Computed values

With DFT (PBEsol), we obtain for Sc2HfZr2Co2 in P1 (-2% uniaxial strain along [100]) an atomic volume of 18.6 Å³ per atom.